First-principles data

## CaCo$_{2}$O$_{4}$ [Pnma, no. 62], temperature: 300
HSE06 results
BTE-predicted c-direction phonon thermal conductivity κ$_{ph}$ at 300 K in HSE06: 19.24 W/m·K

## AlVO$_{4}$ [P$\bar{1}$, no. 2], temperature: 300
HSE06 results
BTE-predicted c-direction phonon thermal conductivity κ$_{ph}$ at 300 K in HSE06: 7.40 W/m·K